First-principles data

Crystal & Space group & System & Method & Result & lab value \\
\hline
triclinic LiOH·4H$_{2}$O & P1 & - & r²SCAN & crystallographic density D$_{x}$ 1.55 g/cm³; formation energy ΔE$_{cp}$ relative to the most competing phases 38 meV atom⁻¹; E$_{coh}$ 3.59 eV atom⁻¹ & - \\
tetragonal CoO & P4/nmm & - & r²SCAN+U+rVV10 & crystallographic density D$_{x}$ 5.62 g/cm³; formation energy ΔE$_{cp}$ relative to the most competing phases 303 meV atom⁻¹ & CoO (Fm-3m): density 6.438 g/cm³ (298 K) \\
Cs4RaU3O12 & Cm & no spin & r²SCAN+rVV10 & crystallographic density D$_{x}$ 6.73 g/cm³; E$_{coh}$ 5.84 eV atom⁻¹ & - \\
trigonal Al$_{2}$TiSnO$_{6}$ & P$\bar{3}$ & - & r²SCAN+rVV10 & crystallographic density D$_{x}$ 4.51 g/cm³; formation energy ΔE$_{cp}$ relative to the most competing phases 64 meV atom⁻¹; E$_{coh}$ 6.22 eV atom⁻¹ & - \\